Computed values

| crystal | space group | system | theory | remark | lowest-formation-energy charge state in the dislocation core, E_F at midgap [e] | ground-state charge of the defect in bulk material away from the dislocation, E_F at the middle of the band gap [e] | charge transition level ε(+1/0) at the dislocation core, relative to the bulk VBM [eV] | charge transition level ε(0/-1) at the dislocation core, relative to the bulk VBM [eV] | +1/0 charge-state transition energy in the bulk crystal, away from the dislocation, referenced to the bulk valence band edge [eV] | 0/-1 charge-state transition energy in the bulk crystal, away from the dislocation, referenced to the bulk valence band edge [eV] |
|---|---|---|---|---|---|---|---|---|---|---|
| Si | Fd-3m, cubic | Ta substituting for Si at an undissociated screw dislocation, Burgers vector 1/2⟨110⟩, line along ⟨110⟩, core structure: glide set, reconstructed with a double period, one defect per 15.4 Å of line | HSE06 on r²SCAN geometries | not checked against measurements | 0.00 | 0.00 | 0.30 | 0.83 | 0.36 | 0.81 |